Task: estimate the ωB97M-V/SMD//B3LYP-D4 result for the aqueous cleavage of the Si-N bond of Si(NH2)2(OH)-NHSiH3 (a cluster model of silicon nitride) by NH2OH (by its O) (3 additional explicit H₂O, etchant at 1 mol L⁻¹, associative reaction path) (remark: this method missed its lab check; probably overstates the barrier, as another protonated group would leave first; ωB97M-V's Si-N barriers are far below those from measured etch rates).
Answer: Gibbs free energy of activation ΔG‡ at 25 °C for the greatest climb from the reactants or any previously reached minimum 63.3 kJ/mol and log10(k_Eyring/s⁻¹) per bond at 25 °C with 1 mol/L etchant 1.7

Q: What does ωB97M-V/SMD//B3LYP-D4 give for the aqueous cleavage of the Si-N bond of Si(NHSiH3)2F-NHSiH3 (a cluster model of silicon nitride) by NH2O⁻ (3 further explicit waters, etchant at 1 mol/L, associative path) (remark: this method missed its lab check; ωB97M-V's Si-N barriers are far below those from measured etch rates)?
A: The Gibbs free energy of activation ΔG‡ at 25 °C for the greatest climb from the reactants or any previously reached minimum is 59.7 kJ/mol, the log10(k_Eyring/s⁻¹) per bond at 25 °C with 1 mol/L etchant is 2.3 and the log k_2 (Eyring, per bond, k_2 in M⁻¹ s⁻¹, 25 °C, infinite dilution) is 7.0.

Q: What does LC-ωPBE-D3(BJ)/SMD//B3LYP-D4 give for the aqueous cleavage of the Si-O bond of Si(OH)3-OAs(OH)2 (a cluster model of arsenic-doped oxide) by H3PO4 (3 further explicit waters, etchant at 1 mol/L, associative path) (remark: this method missed its lab check)?
A: The Gibbs free energy of activation ΔG‡ at 25 °C for the greatest climb from the reactants or any previously reached minimum is 63.2 kJ/mol and the log10(k_Eyring/s⁻¹) per bond at 25 °C with 1 mol/L etchant is 1.7.

Q: What does ωB97M-V/SMD//B3LYP-D4 give for the aqueous cleavage of the Zn-O bond of Zn(OH)(H2O)2-OZn(OH)(H2O)2 (a cluster model of an oxide of In, Ga, Zn or Sn, such as IGZO or ITO) by HBr (3 further explicit waters, etchant at 1 mol/L, its parts already together, a path on which the metal first binds the new group) (remark: this method missed its lab check; the metal has fewer neighbors than in many solids, so may react far more easily than its film; the metal may hold too few waters; ωB97M-V's barriers on metals are below measured ones; forms with a further bridge, which can be much lower, were left out)?
A: The Gibbs free energy of activation ΔG‡ at 25 °C for the greatest climb from the reactants or any previously reached minimum is 37.0 kJ/mol and the decadic logarithm of the Eyring–Polanyi rate per bond in s⁻¹ at 25 °C with the pre-formed etchant complex at 1 mol dm⁻³ is 6.3.

Q: What does r2SCAN-D4/SMD//B3LYP-D4 give for Si–O bond cleavage in Si(OH)2F-OSiH3 (a cluster model of SiO2) by OH⁻ in aqueous solution (extra explicit waters: 3, etchant: 1 M, mechanism: associative, path: alternative to the lowest found) (remark: this method missed its lab check)?
A: The Gibbs free energy of activation ΔG‡ at 25 °C for the greatest climb from the reactants or any previously reached minimum is 58.1 kJ/mol.

Q: What does ωB97M-V/C-PCM//B3LYP-D4 give for the ethylenediamine-mediated aqueous-phase reaction of H2O with the silicon cluster model SiH2(SiH3)-SiH3 that breaks the Si–Si bond (3 additional explicit H₂O, etchant at 1 mol L⁻¹, associative reaction path) (remark: this method missed its lab check)?
A: The Gibbs free energy of activation ΔG‡ at 25 °C for the greatest climb from the reactants or any previously reached minimum is 74.6 kJ/mol and the log10(k_Eyring/s⁻¹) per bond at 25 °C with 1 mol/L etchant is -0.3.

Task: estimate the LC-ωPBE-D3(BJ)/SMD//B3LYP-D4 result for the aqueous oxidation of the Si-Si bond of Si(SiH3)F2-SiH3 (a cluster model of silicon) by H2O2 with H3O⁺ (3 further explicit waters, etchant at 1 mol/L, its parts already together, multistep oxidation) (remark: this method missed its lab check).
Answer: Gibbs free energy of activation ΔG‡ at 25 °C for the greatest climb from the reactants or any previously reached minimum 93.8 kJ/mol and decadic logarithm of the Eyring–Polanyi rate per bond in s⁻¹ at 25 °C with the pre-formed etchant complex at 1 mol dm⁻³ -3.6

Task: estimate the ωB97M-V/SMD//B3LYP-D4 result for the aqueous cleavage of the Si-Si bond of SiH2(OH)-SiH2CH3 (a cluster model of carbon-doped silicon) by OH⁻ (extra explicit waters: 3, etchant: 1 M, mechanism: associative, path: alternative to the lowest found) (remark: this method missed its lab check).
Answer: Gibbs free energy of activation ΔG‡ at 25 °C for the greatest climb from the reactants or any previously reached minimum 55.0 kJ/mol